Calculated properties

formula	symmetry	theory	correction by diffusion Monte Carlo to the cohesive energy [eV per atom]
scheelite-type sodium periodate	-	diffusion Monte Carlo on cohesion (with LDA's fixed nodes, against r²SCAN+rVV10)	-0.20
BaBePH	P3m1	diffusion Monte Carlo on cohesion (with LDA's fixed nodes, against r²SCAN)	-0.17
NaHF2 (sodium bifluoride)	R-3m	diffusion Monte Carlo on cohesion (with LDA's fixed nodes, against r²SCAN)	0.03
CsIO4 (cesium periodate)	Pnma	diffusion Monte Carlo on cohesion (with LDA's fixed nodes, against r²SCAN)	-0.09
MgB7 (magnesium heptaboride)	Imma	diffusion Monte Carlo on cohesion (with LDA's fixed nodes, against r²SCAN)	-0.20
ScY3O6	R-3	diffusion Monte Carlo on cohesion (with LDA's fixed nodes, against r²SCAN)	0.01
anti-K2NiF4-type Ca4Sb2O	-	diffusion Monte Carlo on cohesion (with LDA's fixed nodes, against r²SCAN+rVV10)	-0.39
LaHCl2	P63/mmc	diffusion Monte Carlo on cohesion (with LDA's fixed nodes, against r²SCAN+rVV10)	0.07
CaMg2Sb2	P-3m1	diffusion Monte Carlo on cohesion (with LDA's fixed nodes, against r²SCAN)	-0.15
Mg5CaTe2O12	P1	diffusion Monte Carlo on cohesion (with LDA's fixed nodes, against r²SCAN)	-0.21
AsSeI	C2/m	diffusion Monte Carlo on cohesion (with LDA's fixed nodes, against r²SCAN)	-0.05
Be3N2	P63/mmc	diffusion Monte Carlo on cohesion (with LDA's fixed nodes, against r²SCAN+rVV10)	-0.31
rhombohedral aluminum carbide	-	diffusion Monte Carlo on cohesion (with LDA's fixed nodes, against r²SCAN+rVV10)	-0.16
AlCa3As3	Pnma	diffusion Monte Carlo on cohesion (with LDA's fixed nodes, against r²SCAN+rVV10)	-0.34
β-tellurium trioxide	-	diffusion Monte Carlo on cohesion (with LDA's fixed nodes, against r²SCAN)	-0.38
β-Mg3As2	P-3m1	diffusion Monte Carlo on cohesion (with LDA's fixed nodes, against r²SCAN)	-0.11